[r2SCAN] Ca8 Pd6 Sr1 (R3̄), (112̄0)-oriented surface, 8.6 Å film: work function = 2.92 eV